With PET-OMat-S (machine-learned potential), we obtain for Ti3RuZn2 (space group I4/mmm, #139) (I4/mmm order with 56% unlike pairs) a total-energy difference E − E(ordered P4/mmm) of 32.29 meV atom⁻¹.